rev-vdW-DF2 run on OH adsorbed on the Al/Ni-terminated NiAl(110) surface finished: net QTAIM charge on the adsorbate = -0.89 e, ΔWF on adsorption, 0.94 nm² per adsorbate = -0.51 eV, highest harmonic vibrational frequency of the adsorbate = 3595 cm-1
r2SCAN+rVV10//rev-vdW-DF2 run on bond scission of adsorbed CCHCH(O)CHC that gives CCHCHCHC* and O* on iridium (111) (remark: not checked against measurements) finished: ΔE of reaction with adsorbates at infinite separation = -0.72 eV
r2SCAN on r2SCAN+rVV10 geometries run on clean cubic TaN(100) in a distorted geometry, surface N atom (bonded to 3 Ta, and to Si of the adsorbate; 0.8 Å above the adsorbate-free surface's top heavy atom) beside reacted SiH3(NiPr2) (split into C6H16NSi (on N and Ta) and H (on Ta)), coverage = 0.65/nm2 (remark: the thin slab distorts; the surface is metastable, as it has a lower form; other products may be lower) finished: initial-state Bader charge of N (no core hole) = -1.71 e, atoms-in-molecules (AIM) charge on N with the core vacancy present and its charge counted = -1.44 e
r2SCAN-D4//PBE0-D3(BJ) run on the gas-phase reaction Al(CH3CH(CH2)CH3)2(hfac) → Al(CH3CH(CH2)CH3)2 + hfac, hfac: hexafluoroacetylacetonate (remark: not checked against measurements) finished: ΔH_rxn at 298 K = 571.5 kJ mol⁻¹